We ran r2SCAN+rVV10 on Pm-3m Sr3BiN(100) on Cmcm MgTi2O5(110) and found that its work of separation (WoS) is 1.84 J/m², its d_min (film–substrate) is 1.75 angstrom and its interface dipole Δ is -1.58 eV.
When the K0.5Ag0.5TaO3/Sr0.5Pb0.5SnO3 interface, strained to Sr0.5Pb0.5SnO3 (001) is calculated with a dielectric-dependent hybrid + SOC (remark: this method failed a lab check: barrier for electrons), the conduction band offset of Sr0.5Pb0.5SnO3 with respect to K0.5Ag0.5TaO3 is 0.082 eV.
When LaZn5(10-10) covered by Al(100) is calculated with r2SCAN+rVV10, the work of separation (WoS) is 2.36 J/m², the d_min (film–substrate) is 2.45 angstrom and the contact potential difference V_CPD is 0.21 eV.
When a largely disordered Zn3Ca/amorphous Al2O3 stack, with 7 O/nm² at the interface is calculated with DFT-r2SCAN (remark: a learned potential made the glass), the vacuum WF of the gate electrode with the dielectric removed is 3.019 eV.
We ran r2SCAN+rVV10 with HSE06 band edges on R-3 CaSnF6(01-12) on P-4m2 HgCdTe2(100) [zincblende (110)] and found that its valence band offset of CaSnF6 with respect to HgCdTe2 is -6.19 eV and its conduction band offset of CaSnF6 with respect to HgCdTe2 is 1.35 eV.
We ran r2SCAN with HSE06 band edges on Zr2Si on Si(110), with segregated Pd (remark: this method failed its lab check) and found that its barrier height ΦBn is 0.44 eV and its barrier height ΦBp is 0.68 eV.
We ran r2SCAN with HSE06 band edges on the Sc5Sn3/GaAs(001) contact (remark: this method failed its lab check) and found that its barrier height ΦBn is 0.41 eV and its barrier height ΦBp is 0.81 eV.
When W5Si3(110) covered by Tl(0001) is calculated with r2SCAN+rVV10, the work of separation (WoS) is 1.90 J/m², the d_min (film–substrate) is 2.92 angstrom and the contact potential difference V_CPD is -1.17 eV.
We ran DFT-r2SCAN on interstitial hydrogen impurity at the interface between Al(001) and Si(001) (0.42×10¹⁴ per cm²) (remark: the contact is strongly strained; an idealized interface; this method failed its lab check) and found that its segregation energy relative to bulk silicon is -1.20 eV and its segregation energy relative to bulk aluminum is -0.53 eV.
We ran r2SCAN+rVV10 on Ti(0001) covered by La2Zr2O7(110) (remark: an idealized interface; this method failed its lab check) and found that its inverse interface capacitance (electronic response only) is -1.0 m²/F and its clamped-ion EOT penalty is -0.4 angstrom.
When Tl(0001)/diamond-type C(111) is calculated with r2SCAN+rVV10 with HSE06 band edges, the barrier height ΦBn is 3.76 eV.
We ran DFT-r2SCAN on a largely disordered Y3Ti/amorphous ZrO2 stack, with 7 O/nm² at the interface (remark: a learned potential made the glass; this method failed its lab check) and found that its effective work function (EWF) is 3.479 eV.
We ran r2SCAN+rVV10 with HSE06 band edges on the CaF2(110)/MgTiO3(01-12) interface and found that its valence band offset of CaF2 with respect to MgTiO3 is -2.30 eV and its conduction band offset of CaF2 with respect to MgTiO3 is 1.93 eV.
When the In0.3125Ga0.6875P/Al0.8125Ga0.1875As interface, strained to GaAs (001) is calculated with HSE06 + SOC, the conduction band offset of Al0.8125Ga0.1875As with respect to In0.3125Ga0.6875P is -0.041 eV, the valence band offset of In0.3125Ga0.6875P with respect to Al0.8125Ga0.1875As is 0.049 eV, the theoretical energy gap of In0.3125Ga0.6875P is 1.960 eV and the theoretical energy gap of Al0.8125Ga0.1875As is 1.967 eV.
When AgGaTe2(110) covered by MoP(10-11) is calculated with r2SCAN+rVV10 (remark: this method failed a lab check: work of separation), the work of separation (WoS) is 1.69 J/m².
When the ZnSiAs2(110)/CuCl(110) interface is calculated with r2SCAN+rVV10 with HSE06 band edges (remark: this method missed its lab check), the valence band offset of ZnSiAs2 with respect to CuCl is 0.70 eV and the conduction band offset of ZnSiAs2 with respect to CuCl is 0.03 eV.
We ran r2SCAN+rVV10 on Ge(110) covered by GaAs(110) and found that its interfacial separation energy per unit area is 2.10 J/m², its closest approach of atoms across the junction is 2.44 angstrom and its interface dipole Δ is -0.14 eV.
When CaZrO3(100) covered by Ti2AlC(0001) is calculated with r2SCAN+rVV10, the d_min (film–substrate) is 2.03 angstrom and the interface dipole Δ is 2.24 eV.
When CaF2(111) covered by fcc Co(111) is calculated with r2SCAN+rVV10 (remark: this method failed a lab check: work of separation), the work of separation (WoS) is 0.48 J/m².
We ran r2SCAN+rVV10 on Fddd RuAl2(101) on P42/nmc ZrO2(001) and found that its work of separation (WoS) is 1.43 J/m², its d_min (film–substrate) is 1.81 angstrom and its interface dipole Δ is 0.36 eV.
When type-B NiSi2(111)/Si(111) contact with Pd dopant on the interfacial Ni site (1.95×10¹⁴ per cm²) is calculated with DFT-r2SCAN (remark: another sort of site lies lower; an idealized interface; this method failed its lab check), the energy of an interstitial in bulk Si relative to the main interface site is 1.32 eV, the substitutional impurity energy on the nickel site in the second atomic plane of NiSi2, referenced to the principal interface site is 0.00 eV, the relative energy (Ni site in bulk-like NiSi2 vs. main interface site) is 0.32 eV and the relative energy (Si site in bulk-like NiSi2 vs. main interface site) is -0.10 eV.
We ran r2SCAN+rVV10 on P63/mmc WS2(0001) on Fm-3m PbSe(111) and found that its work of separation (WoS) is 0.26 J/m², its d_min (film–substrate) is 3.25 angstrom and its interface dipole Δ is 0.46 eV.
When the SrO2(001)/NdSF(001) interface is calculated with r2SCAN+rVV10 with HSE06 band edges (remark: 4f levels left out), the valence band offset of SrO2 with respect to NdSF is 0.72 eV and the conduction band offset of SrO2 with respect to NdSF is 3.37 eV.
When Au on SnO2 is measured, the Schottky barrier for electrons is 0.98 eV (298 K, photoresponse). We ran r2SCAN+rVV10 with HSE06 band edges on Au(111) on SnO2(110) (rutile structure) and found that its barrier height ΦBn is 0.01 eV.
We ran r2SCAN+rVV10 with dielectric-dependent hybrid r2SCAN band edges on the ZnSiAs2(101)/CuInS2(101) interface, fit 2 (remark: this method missed its lab check) and found that its valence band offset of ZnSiAs2 with respect to CuInS2 is 0.36 eV and its conduction band offset of ZnSiAs2 with respect to CuInS2 is 0.97 eV.
When the Co(0001)/monolayer TiS3 contact is calculated with r2SCAN+rVV10 (remark: the sheet didn't stay whole), the work per unit area to rigidly separate the interface is 2.413 J/m², the sheet-to-surface distance is 1.974 angstrom, the contact work function is 5.057 eV and the change in E_vac after adding the 2D layer is -0.083 eV.
We ran r2SCAN+rVV10 with HSE06 band edges on Pnma Cr3C2(100) on P63/m Si3N4(10-10) (remark: this method failed a lab check: a barrier's change between two metals on one substrate) and found that its barrier height ΦBn is 3.33 eV and its barrier height ΦBp is 2.46 eV.
We ran DFT-r2SCAN on the Mo3Os/Si(110) contact and found that its interfacial energy is 0.67 J/m².
When BP(110) covered by ErNiSb(110) is calculated with r2SCAN+rVV10, the work of separation (WoS) is 2.18 J/m², the d_min (film–substrate) is 2.16 angstrom and the interface dipole Δ is -1.69 eV.
When the Pd/β-Ga2O3(100) contact is calculated with DFT-r2SCAN, the interfacial energy is 1.80 J/m².
We ran r2SCAN+rVV10 on ZnSb(100) covered by ZrSi2(021) and found that its d_min (film–substrate) is 2.39 angstrom and its interface dipole Δ is 0.18 eV.
We ran DFT-HSE06 on the AlP(110)/CuGaSe2(110) interface (remark: this method missed its lab check) and found that its conduction band offset of AlP with respect to CuGaSe2 is 0.20 eV.